{"compound": "(001)-oriented polar orthorhombic Hf0.5Zr0.5O2 (space group Pca2_1) between short-circuited (110)-oriented tungsten electrodes", "system": "8 cation planes thick, ordered alloy, bcc W strained to fit the film, abrupt single-domain model, polarization counted from cubic fluorite, with Ti in place of the metal of the electrode's first plane at its top interface, polarized away from the top interface, at the interface that the polarization points toward", "method": "r²SCAN+rVV10", "remark": "not checked against measurements", "interfacial O–W contact density (O in the film, W in the electrode) [per nm²]": 8.8, "shortest O(film)–W(electrode) distance [angstrom]": 2.03, "interatomic distance averaged over O(film)···W(electrode) contacts [angstrom]": 2.10, "interfacial Zr–W contact density (Zr in the film, W in the electrode) [per nm²]": 15.1, "shortest Zr(film)–W(electrode) distance [angstrom]": 2.80, "interatomic distance averaged over Zr(film)···W(electrode) contacts [angstrom]": 3.25}
{"compound": "bare wurtzite ZnO(10-10)", "system": "ordered monolayer of the carboxylic acid C13H26O2 (R-COOH → RCOO* + H*, R = dodecyl, H* on a surface anion)", "method": "rev-vdW-DF2", "remark": "this kind of calculation missed its lab check", "packing density with the lowest energy per molecule among 2.98, 3.98 and 4.47 [molecules/nm²]": 2.98}
{"compound": "the reaction MoH2Cp2* + O* → MoH2(Cp)* + cyclo[CH(O)CHCHCHCH]* on Mo(111)", "method": "harmonic transition-state theory on rev-vdW-DF2", "remark": "this method missed its lab check on barriers; an adsorbate's ring lies on the surface, and has nearly left its metal; the barrier may be far too high, as the path may not begin at the reactant's lowest pose; DFT didn't follow the whole path", "log10 k_fwd (s⁻¹ per site, unit coverages) at 200 °C": -10.7, "log10 k_fwd (s⁻¹ per site, unit coverages) at 300 °C": -6.5, "log10 k_fwd (s⁻¹ per site, unit coverages) at 400 °C": -3.6}
{"compound": "reactant complex of the gas-phase abstraction Cu(P(CH3)3)(acac) + NH2 → Cu(P(CH2)(CH3)2)(acac) + NH3", "system": "doublet; acac: acetylacetonate", "method": "ωB97M-V//ωB97X-D3(BJ)", "remark": "not checked against measurements", "relative enthalpy ΔH at 298 K (isolated reactants taken as zero) [kJ/mol]": -105.9}